Calculated properties

When Mg at the Ga position in β-gallium(III) oxide (octahedral Ga site, -1 charge state, free-carrier scattering neglected, defect concentration 1×10²⁰ cm⁻³) is calculated with HSE06 (partly with r2SCAN force constants) + T-matrix and Boltzmann transport (remark: the same calculation in r2SCAN missed its lab check on dopants that give free carriers; the defect's scattering is probably a little low; the longest shear waves are probably too slow), the mean phonon-defect scattering rate at 1 THz (force-constant perturbation only) is 0.027 ns⁻¹.

We ran HSE06 (partly with r2SCAN force constants) + T-matrix and Boltzmann transport on Sn on Al's site in α-Al2O3 (R-3c) (charge -1, no free-carrier scattering, 1e20 defects/cm³) (remark: the same calculation in r2SCAN missed its lab check on dopants that give free carriers; the defect's scattering is probably a little low) and found that its mean phonon-defect scattering rate at 2 THz (force-constant perturbation only) is 0.87 ns⁻¹, its mean phonon-defect scattering rate at 3 THz (force-constant perturbation only) is 4.2 ns⁻¹, its mean phonon-defect scattering rate at 4 THz (force-constant perturbation only) is 14 ns⁻¹, its mean phonon-defect scattering rate at 6 THz (force-constant perturbation only) is 150 ns⁻¹, its mean phonon-defect scattering rate at 8 THz (force-constant perturbation only) is 170 ns⁻¹ and its mean phonon-defect scattering rate at 12 THz (force-constant perturbation only) is 230 ns⁻¹.

We ran HSE06 (partly with r2SCAN force constants) + T-matrix and Boltzmann transport on Fe at the Al position in aluminum nitride (1 × 10^20 defects per cm^3, each with charge +1 and 4 unpaired electrons, no phonon scattering by free carriers) (remark: the same calculation in r2SCAN missed its lab check on dopants that give free carriers; the defect's scattering is probably a little low; leaves out scattering by the defect's spin or reorientation) and found that its mean phonon-defect scattering rate at 2 THz (force-constant perturbation only) is 0.71 ns⁻¹, its mean phonon-defect scattering rate at 3 THz (force-constant perturbation only) is 3.5 ns⁻¹, its mean phonon-defect scattering rate at 4 THz (force-constant perturbation only) is 11 ns⁻¹, its mean phonon-defect scattering rate at 6 THz (force-constant perturbation only) is 48 ns⁻¹, its mean phonon-defect scattering rate at 8 THz (force-constant perturbation only) is 57 ns⁻¹ and its mean phonon-defect scattering rate at 12 THz (force-constant perturbation only) is 71 ns⁻¹.

We ran PBEsol (partly with r2SCAN force constants) + T-matrix and Boltzmann transport on Ru on Ge's site in zinc-blende GeSi (F-43m) (ordered model, neutral, 1e20 defects/cm³) (remark: the same calculation in r2SCAN missed its lab check; from a small supercell, whose images affect the defect strongly; the real, disordered material conducts heat much less well) and found that its mean phonon-defect scattering rate at 0.5 THz (force-constant perturbation only) is 0.0095 ns⁻¹, its mean phonon-defect scattering rate at 1 THz (force-constant perturbation only) is 0.14 ns⁻¹, its mean phonon-defect scattering rate at 1.5 THz (force-constant perturbation only) is 0.74 ns⁻¹, its mean phonon-defect scattering rate at 2 THz (force-constant perturbation only) is 4.2 ns⁻¹, its mean phonon-defect scattering rate at 3 THz (force-constant perturbation only) is 46 ns⁻¹ and its mean phonon-defect scattering rate at 4 THz (force-constant perturbation only) is 44 ns⁻¹.

We ran r2SCAN + T-matrix and Boltzmann transport on Ga on Si's site in 3C-SiC (F-43m) (charge -1, no free-carrier scattering, 1e20 defects/cm³) (remark: this method missed its lab check on dopants that give free carriers; the defect's scattering is probably a little low) and found that its mean phonon-defect scattering rate at 2 THz (force-constant perturbation only) is 0.0091 ns⁻¹, its mean phonon-defect scattering rate at 3 THz (force-constant perturbation only) is 0.047 ns⁻¹, its mean phonon-defect scattering rate at 4 THz (force-constant perturbation only) is 0.19 ns⁻¹, its mean phonon-defect scattering rate at 6 THz (force-constant perturbation only) is 2.4 ns⁻¹, its mean phonon-defect scattering rate at 8 THz (force-constant perturbation only) is 26 ns⁻¹ and its mean phonon-defect scattering rate at 12 THz (force-constant perturbation only) is 29 ns⁻¹.

We ran HSE06 (partly with r2SCAN force constants) + T-matrix and Boltzmann transport on Sr on Mg's site in MgO (Fm-3m) (neutral, 1e20 defects/cm³) (remark: the same calculation in r2SCAN missed its lab check) and found that its mean phonon-defect scattering rate at 2 THz (force-constant perturbation only) is 0.25 ns⁻¹, its mean phonon-defect scattering rate at 3 THz (force-constant perturbation only) is 1.3 ns⁻¹, its mean phonon-defect scattering rate at 4 THz (force-constant perturbation only) is 4.7 ns⁻¹, its mean phonon-defect scattering rate at 6 THz (force-constant perturbation only) is 37 ns⁻¹, its mean phonon-defect scattering rate at 8 THz (force-constant perturbation only) is 110 ns⁻¹ and its mean phonon-defect scattering rate at 12 THz (force-constant perturbation only) is 180 ns⁻¹.

When F at the P position in indium phosphide (1×10²⁰ cm⁻³ defects in the +2 charge state, F displaced from the lattice site on relaxation, without phonon–carrier scattering) is calculated with PBEsol (partly with r2SCAN force constants) + T-matrix and Boltzmann transport (remark: the same calculation in r2SCAN missed its lab check on dopants that give free carriers; the defect's scattering is probably a little low; rough, as an atom is too loosely held to be harmonic), the mean phonon-defect scattering rate at 0.5 THz (force-constant perturbation only) is 1.2 ns⁻¹, the mean phonon-defect scattering rate at 1 THz (force-constant perturbation only) is 140 ns⁻¹, the mean phonon-defect scattering rate at 1.5 THz (force-constant perturbation only) is 67 ns⁻¹, the mean phonon-defect scattering rate at 2 THz (force-constant perturbation only) is 68 ns⁻¹ and the mean phonon-defect scattering rate at 3 THz (force-constant perturbation only) is 120 ns⁻¹.

We ran HSE06 (partly with r2SCAN force constants) + T-matrix and Boltzmann transport on a substitutional Rh atom in carbon (Fd3̄m, #227) (1E20 defects/cc, defect charge +1, free-carrier scattering off) (remark: the same calculation in r2SCAN missed its lab check on dopants that give free carriers; from a small supercell, whose images affect the defect strongly) and found that its mean phonon-defect scattering rate at 4 THz (force-constant perturbation only) is 0.14 ns⁻¹, its mean phonon-defect scattering rate at 6 THz (force-constant perturbation only) is 0.76 ns⁻¹, its mean phonon-defect scattering rate at 8 THz (force-constant perturbation only) is 2.8 ns⁻¹, its mean phonon-defect scattering rate at 12 THz (force-constant perturbation only) is 51 ns⁻¹, its mean phonon-defect scattering rate at 16 THz (force-constant perturbation only) is 140 ns⁻¹ and its mean phonon-defect scattering rate at 24 THz (force-constant perturbation only) is 97 ns⁻¹.